Computed values

Q: What does RPA@PBEsol give for CoPtAl2 [P4/mmm, No. 123] (remark: doubtful: it includes the strain energy of another functional's geometry)?
A: The enthalpy of mixing ΔH_mix from the Pm-3m end members CoAl and PtAl is -4.033 meV/atom.

Q: What does RPA@PBEsol give for Co3PtAl4 [Im-3m, No. 229] (remark: doubtful: it includes the strain energy of another functional's geometry)?
A: The enthalpy of mixing ΔH_mix from the Pm-3m end members CoAl and PtAl is 28.27 meV/atom.